With GGA-PBE, we obtain for TiTaO4 (Pnc2) (on the lattice of ScTaO4) a near-Fermi-level density of states (DOS, window half-width ≈ 0.4 eV) of 0.481 states/eV per atom, a spin polarization near the Fermi level of 74.88 % and a largest local spin magnetic moment μ$_{spin}$ of 0.727 μ_B. With PBE+D3(BJ), we obtain for Sc$_{3}$B$_{5}$Sb$_{8}$ (P3m1) a near-Fermi-level density of states (DOS, window half-width ≈ 0.4 eV) of 0.559 states/eV per atom. Calculations on TaCr$_{5}$N$_{6}$ (P$\bar{6}$m2) (-3% biaxial strain parallel to (0001)) with GGA-PBE yield a near-Fermi-level density of states (DOS, window half-width ≈ 0.4 eV) of 0.597 states/eV per atom, an energy difference ΔE with respect to the unstrained lattice of 37.49 meV atom⁻¹ and an average in-plane stress (tensile positive) of -24.17 GPa. Calculations on GeGa$_{4}$Te$_{7}$ (P$\bar{3}$m1) with LAK yield a near-Fermi-level density of states (DOS, window half-width ≈ 0.4 eV) of 0.370 states/eV per atom. With rSCAN, we obtain for LiV$_{2}$O$_{4}$ spinel (+1.5% biaxial strain parallel to (001)) a near-Fermi-level density of states (DOS, window half-width ≈ 0.4 eV) of 0.362 states/eV per atom, a spin polarization near the Fermi level of 94.55 % and a largest local spin magnetic moment μ$_{spin}$ of 1.431 μ_B. With r2SCAN+SOC, we obtain for HfZrTaN$_{3}$ (P3m1) a near-Fermi-level density of states (DOS, window half-width ≈ 0.4 eV) of 0.347 states/eV per atom. With GGA-PBEsol, we obtain for Mo$_{3}$CrN$_{4}$ (C2/m) (uniaxial [0001] strain of +1.5%, laterally clamped) a near-Fermi-level density of states (DOS, window half-width ≈ 0.4 eV) of 0.552 states/eV per atom, a largest local spin magnetic moment μ$_{spin}$ of 1.005 μ_B, an energy difference ΔE with respect to the unstrained lattice of 5.047 meV atom⁻¹ and a longitudinal stress in uniaxial tension (+) or compression (−) of 11.45 GPa. With LDA, we obtain for VNbN$_{2}$ (P3m1) (at 10 gigapascals) a near-Fermi-level density of states (DOS, window half-width ≈ 0.4 eV) of 0.571 states/eV per atom.